First-principles data

DFT-HSE06 run on a C dangling bond (backed by three Si) near the interface of SiO2 on the polar faces of 4H-SiC (model 4), 0.7 Å into the 4H-SiC from interface 2, the C face, (000-1), of 4H-SiC against SiO2, total charge 0, reaction: C• + H2 → C-H + H (remark: one path at one site in one model; this method missed its lab check) finished: E_IS − E(DB⁰) − E(H2, gas) = 0.08 eV, energy at the top of the minimum-energy path relative to the unreacted neutral dangling bond and isolated H2 = 0.48 eV, formation energy of the final state from the neutral dangling bond and gas-phase H2 = 0.14 eV, reaction energy from isolated reactants to isolated products = 0.08 eV
LAK on r²SCAN geometries run on In-Zn-O in the amorphous phase (In:Zn at. ratio 1:2), O atom (bonded to 2 In and 2 Zn; 3.84 Å from the defect) at an O vacancy holding one H (charge +1; as H on metal; the missing O was bonded to 2 In and 2 Zn; nearest metals Zn at 1.9 Å, In at 2.1 Å, In at 2.2 Å, Zn at 2.7 Å and Zn at 3.4 Å) (remark: such values missed their lab check; a learned potential made the glass; includes a lasting rearrangement of the glass) finished: C_Q(¹⁷O) = 1.49 MHz
RPBE on r²SCAN geometries run on La on Ta's site in amorphous TaB2, mean over sites (remark: not checked against measurements; a learned potential made the glass; other atoms move most in some hops; some hops differ from the host atom's; only 2 sites gave a value; sites were chosen for an easy hop of the host's atom) finished: vacancy-hop activation energy relative to Ta self-diffusion (migration barrier difference minus binding energy) = -1.72 eV
DFT-r2SCAN run on WC in P-6m2, WC-type structure, in biaxial tension in (11-20), equal strains in the plane, free along its normal (remark: past the first instability in r2SCAN) finished: length of the most stretched W–C bond at 12% biaxial strain = 2.523 Å, length of the most stretched W–C bond at 14% biaxial strain = 2.607 Å, length of the most stretched W–C bond at 16% biaxial strain = 2.712 Å, length of the most stretched W–C bond at 18% biaxial strain = 3.000 Å
PBEsol ΔSCF on r²SCAN+rVV10 geometries run on hydroxylated hexagonal La2O3(0001), with 10.0 OH per nm², C atom (bonded to O and 2 C, and to O of the surface) of intact adsorbed hexafluoroacetylacetone (enol), coverage 0.83 per nm² (remark: its lab check passed, but had no case like this; one of several forms of this termination; the surface is metastable, as it has a lower form; a bond of the surface opens; a little less sure, as it converged slowly) finished: E_B(C 1s) (adsorbate-free surface E_vac = 0, calibrated to one experimental line) = 291.94 eV
HSE06 on r²SCAN geometries run on In-Zn-O in the amorphous phase (In:Zn at. ratio 1:1), Zn atom (with a share of the trapped electrons; neighbours O at 1.92, 2.00 and 2.16 Å; nearest metal In at 2.63 Å; 1.57 Å from the defect) at an O vacancy with one H 4.1 Å away (charge -1; as H on metal; the missing O was bonded to 2 In and 2 Zn; the metals nearest to the vacant site are Zn at 1.6 Å, In at 1.8 Å, In at 2.5 Å, In at 3.1 Å and Zn at 3.3 Å) (remark: such values missed their lab check; a learned potential made the glass; metals trap two of the electrons, and in HSE06 such forms are almost never as stable as charge +1; the sign means little, as η is near 1) finished: ⁶⁷Zn quadrupole coupling constant (C_Q) = 21.4 MHz, η_Q = 0.85
HISS run on sapphire (aluminum oxide), Pt at an interstitial site, spin magnetic moments of 1 and 0 μB in charge states +1 and 0, respectively (remark: such values missed their lab check) finished: energy released on relaxing charge state +1 from the equilibrium geometry of charge state 0 to its own = 2.09 eV, energy released on relaxing charge state 0 from the equilibrium geometry of charge state +1 to its own = 2.12 eV
rev-vdW-DF2 run on single Pd adatom on β-Si3N4(10-10) with 4.5 NH2 and 4.5 NH per nm², no chemical reaction with the support (remark: the same calculation in r2SCAN+rVV10 missed its lab check; may include a change of the surface itself) finished: energy required to remove the adatom from the surface to vacuum as a free atom = 1.67 eV